r²SCAN run on V2RuPt in Pmmm, 3 + 3 superlattice finished: average nearest-neighbor distance around Ru (CN = 12) = 2.678 Å